CsNaS in No. 129, interstitial H atom (H_i) | r²SCAN+rVV10, against HSE06's band edges | interstitial hydrogen's donor level below the conduction-band bottom 1.41 eV | defect's acceptor level, above the valence-band top 2.20 eV | defect's deepest level, from the nearer band edge 1.41 eV